DFT results

| Crystal | Space group | System | Theory | Remark | Result | expt. |
|---|---|---|---|---|---|---|
| gaseous Al(OEt)3 | - | name: triethoxoaluminium | ωB97M-V without VV10//ωB97X-D3(BJ) | not checked against measurements | electronic contribution to the mean static polarizability 16.3 Å3 | - |
| Σ25 (430)[001] symmetric tilt grain boundary in CsCl-type NiAl | - | - | LAK + Landauer transport | the same calculation in r2SCAN missed its lab check on pure metals' clean boundaries; may depend on the cell's size | resistance-area product 0.509 fΩ m²; 1 − T̄ (T̄ = mean electron transmission probability) 34.3 %; Landauer conductance per unit cross-sectional area 0.6741 ×10¹⁵ S/m² | - |
| Si | - | substitutional rhodium (Rh_Si) | DD-RSH-CAM | less sure for a partly filled d or f shell | (+1/0) donor level above the valence band 0.54 eV; donor ionization energy (+1/0) 0.54 eV | Si (Fd-3m): defect level below the conduction band = 0.58 eV (for Rh, donor, substitutional, DLTS), defect level below the conduction band = 0.57 eV (for Rh, donor, substitutional) |
| amorphous InGaZnO4 (cooled at 3 K/ps) | - | O atom (bonded to 1 In and 2 Zn; 3.77 Å from the defect) at an O vacancy (charge 0; the missing O was bonded to 1 In and 2 Ga; nearest metals Ga at 1.5 Å, Ga at 1.7 Å, In at 2.4 Å, In at 3.2 Å and Ga at 3.6 Å) | HSE06 on r2SCAN geometries | such values missed their lab check; a learned potential made the glass | oxygen-17 quadrupolar coupling C_Q 1.35 MHz | - |
| dissociation of adsorbed CH into C* and H* on Ir(211) | - | - | RPBE//rev-vdW-DF2 | - | forward activation barrier from the adsorbed reactant 0.99 eV | - |
| dissociative ionization of gaseous Ga(AsH3) to Ga + AsH3⁺ + 2 e⁻ by electron impact | - | - | r2SCAN-D4//ωB97X-D3(BJ) | not checked against measurements | 0 K thermochemical limit for the reaction 9.99 eV | - |
| cubic SrTiO3 | Pm-3m | boron atom occupying a titanium lattice site (B_Ti) | DD-RSH-CAM | this method missed its lab check | highest stable charge q 3 e; lowest thermodynamically stable charge state -1 e | - |
| fragmentation of gaseous Cu(OH) into Cu⁻ and OH upon electron attachment | - | - | B2GP-PLYP-D3(BJ)//ωB97X-D3(BJ) | not checked against measurements | 0 K thermochemical limit for the reaction 2.05 eV | - |